Sc₂AlGaN₄ (No. 6), 1/1 superlattice
functional: DFT (PBEsol)
static dielectric constant: 12.9

Hf₂Au₂InGa (No. 160), 1/1 superlattice
functional: DFT (PBEsol)
remark: doubtful
static dielectric constant: 24.0

Cu₂AlGaO₄ (No. 164), 1/1 superlattice
functional: DFT (PBEsol)
static dielectric constant: 10.1

Cs₂TeSeS₄ (No. 1)
functional: r2SCAN meta-GGA
remark: doubtful
static dielectric constant: 28.2